Compound	Symmetry	Case	Method	Theoretical band gap [eV]
ordered PtSe1.2Te0.8	No. 156	uniaxially strained by +0.75% along [11-20]	HSEsol	0.00